DFT results

According to DFT-r2SCAN, Nb5CuO6 [No. 8] (closely spaced dopants) (remark: doubtful: it includes the strain energy of another functional's geometry) has a pair interaction energy E_int (negative values indicate attraction) of -0.277 eV.

According to DFT-HSE06, V4W5(010) [No. 12] (thickness t = 8.6 Å) (remark: doubtful: it includes the strain energy of another functional's geometry) has a γ_surf of 3.4 J m⁻².

According to DFT-PBEsol, Ca5Cu2In [Fmmm] has an a-axis lattice constant of 11.04 Å, a lattice constant b of 11.06 Å and a lattice parameter c of 14.50 Å.

According to PBEsol+D3, a 2D sheet of Bi2Sb2Te3Se3 has an electron affinity χ of 4.7 eV.

According to DFT-r2SCAN, CoPdP(100) [No. 129] (thickness t = 5.3 Å) has a mean nearest-neighbour distance of 2.234 Å, a vertical distance between the film's topmost and bottommost nuclei of 3.674 Å and a minimum interatomic distance of 2.146 Å.

At the PET-OMat-S (machine-learned potential) level, In3Ga2As4Sb(11-20) [No. 160] (thickness t = 8.5 Å) shows a γ_surf of 0.4 J m⁻².

At the EAM (force field) level, TiCu2 [No. 191] shows an average volume per atom of 14 A^3/atom.

At the MS-B86bl level, AuAg [Imma] shows a density of states N(E) averaged over approximately EF ± 0.4 eV of 0.272 states/eV per atom.

At the DFT (LDA) level, Ga2SiSe [No. 122] shows an average electron effective mass of 0.06 m_e.

According to vdW-DF-cx, Ta2Ti6Si5Ge3 [No. 6] has a density of states N(E) averaged over approximately EF ± 0.4 eV of 0.612 states/eV per atom.

According to DFT (LDA), PtPdNi2Si4 [No. 6] has a density of states N(E) averaged over approximately EF ± 0.4 eV of 0.314 states/eV per atom.

According to DFT-HSE06, I substituting for Te (next to 3 K, 1 Sc and 2 Y) in K2YScTe4 [P2/m] (1 in 16) (remark: doubtful: it includes the strain energy of another functional's geometry) has a substitutional energy of 0.7 eV.

At the HSE06+D3(BJ) level, a W_Mo center in TaMoS3Te [No. 10] (1 in every 4 substituted) (remark: doubtful: the cells may differ in a second way, such as a distortion that only some of them made, so their differences needn't come from the stated change) shows a density of states N(E) averaged over approximately EF ± 0.4 eV of 0.267 states/eV per atom.

According to rVV10, Zr3TiTe8 [No. 12] has a density of states N(E) averaged over approximately EF ± 0.4 eV of 0.405 states/eV per atom.

According to SevenNet-0 (machine-learned potential), a neutral Zr_Co center in ZrCoCu4 [No. 216] (vs. pure elements, 24 atoms/cell) has a ΔEf of -0.3 eV.

At the DFT-HSE06 level, a (0001) surface slab of TaCo2Ni (thickness ≈ 12 Å, indices referred to the ordered cell, Cu substituted for the outermost Co) shows an E_vac − EF of 4.7 eV.

At the DFT-r2SCAN level, Ti3NbFe2(110) [No. 123] (thickness t = 4.1 Å) shows a density of states N(E) averaged over approximately EF ± 0.2 eV of 0.980 states/eV per atom.

At the HSE03 level, a neutral Se_Te center (site 1 of 2) in Ge6S3SeTe2 [No. 1] (24-atom supercell) shows a calculated largest gap near EF of 0.379 eV and a calculated energy gap between occupied and unoccupied states of 0.379 eV.

At the DFT-r2SCAN level, HgIn4P4S(11-20) [No. 160] (thickness t = 6.2 Å) shows a γ_surf of 0.7 J m⁻².

At the DFT-r2SCAN level, a Co_Fe center in ScFe4Ga [No. 216] (1 in every 16 substituted) shows a density of states N(E) averaged over approximately EF ± 0.4 eV of 0.769 states/eV per atom, a degree of spin polarisation around EF of -35.48 %, a net spin magnetic moment per cell of 34.55 Bohr magnetons and a largest local magnetic moment (spin contribution) of 2.575 Bohr magnetons.

According to DFT-r2SCAN, the (100) surface of Rh2O3(II)-type Fe2O3 [Pbcn] (13.8 Å film) has a density of states N(E) averaged over approximately EF ± 0.2 eV of 0.345 states/eV per atom, a degree of spin polarisation around EF of -75.46 % and a largest local magnetic moment (spin contribution) of 4.066 Bohr magnetons.

According to DFT-PBEsol, a Ba_Ti center (site 2 of 2) in D024 TiPd3 (1 in every 12 substituted) has a substitutional energy of 2.0 eV.

According to DFT (LDA), a Ge_Sn center in Y6NiSn2 [No. 189] (1 in every 6 substituted) (remark: doubtful: it includes the strain energy of another functional's geometry) has a substitutional energy of 0.0 eV.

At the DFT-r2SCAN level, the (100) surface of Ru3Rh [Imm2] (5.4 Å film) shows a density of states N(E) averaged over approximately EF ± 0.2 eV of 1.445 states/eV per atom.